DFT results

formula, space group, functional, remark, ΔH_f [eV/atom]
NaO2F2, C2/m, HSE06, -, -0.8
Cs2SrH4, I4/mmm, revTPSS, -, -0.4
Ag2ZnTiS3Te, #8, PBEsol, -, -0.6
LuScInF7, #38, r²SCAN, -, -3.8
LiMg2NTe, P4/mmm, revTPSS, -, -0.8
Mg2TiZn6, #191, r2SCAN+D3(BJ)-ATM, -, -0.1
Ca2MgS3, #164, PBEsol, -, -2.0
Pb4CdTe2Se3, #8, r²SCAN, -, -0.6
Ga4PAs3, #156, HSE06, doubtful: it includes the strain energy of another functional's geometry, -0.5
Ca2AsPS6, #146, MACE-MPA-0+D3(BJ) (machine-learned potential), -, -1.0
LuTiAl6, #123, AM05, -, -0.4
Sr4PbTe3Se2, #8, PBEsol, -, -1.6
Ta3WMo2, #123, LDA, -, -0.2
GeV2C2Sn, #156, r²SCAN, -, 0.6
Sr2GeO4, P21/m, MACE-MPA-0 (machine-learned potential), -, -2.6
In5N2PSbAs, Cm, HSE06, -, 0.0